1. alpha-MoO3 (space group Pnma): optB88-vdW (remark: doubtful: it includes the strain energy of another functional's geometry) energy of formation -2.18 eV/atom; vs experiment: formation enthalpy = -755.3 kJ/mol (298 K)
2. Pd₂Si (space group P6₃/mmc): DFT-PBE energy of formation -0.50 eV/atom; vs experiment: Pd2Si (P-62m): formation enthalpy = -240 kJ/mol (298 K)
3. VSTe (space group P-3m1): DFT-PBE (remark: doubtful: it includes the strain energy of another functional's geometry) energy of formation -0.55 eV/atom
4. Mn₂AuPdNi₄ (space group Pmmm): DFT (LDA) (remark: doubtful: it includes the strain energy of another functional's geometry) energy of formation 0.02 eV/atom
5. La2Ag4MgTl (space group P4/mmm): DFT-r2SCAN energy of formation -0.27 eV/atom
6. MnFe₇ (space group Cmmm): RPBE (remark: doubtful: it includes the strain energy of another functional's geometry) energy of formation 0.12 eV/atom
7. BaPbFe₄O₈ (space group Imm2): PBE+U energy of formation -1.89 eV/atom
8. Mn3Co4Ni (space group Amm2): DFT-PBEsol energy of formation 0.02 eV/atom
9. Ti₈Al₂C₃N₃ (space group P3̄m1): PW91 (remark: doubtful: it includes the strain energy of another functional's geometry) energy of formation -1.19 eV/atom
10. CsInP2S6 (space group Imm2): DFT-PBE (remark: doubtful: it includes the strain energy of another functional's geometry) energy of formation -0.48 eV/atom
11. CrNi₄ (space group I4/m): DFT-PBEsol energy of formation -0.03 eV/atom
12. LaAl₆ (space group Pm3̄m): DFT (LDA) energy of formation 0.59 eV/atom
13. Zr₂WTaSi₄ (space group Pm): DFT (LDA) energy of formation -0.59 eV/atom
14. Hg2SSe (space group P3m1): DFT-PBE (remark: doubtful) energy of formation -0.21 eV/atom
15. ordered Al₀.₃₇₅Ga₀.₆₂₅N (space group Pmm2): DFT (LDA) (remark: doubtful: it includes the strain energy of another functional's geometry) energy of formation -0.58 eV/atom
16. Sc₄CrB₃ (space group P6₃/mmc): DFT-PBE energy of formation 0.25 eV/atom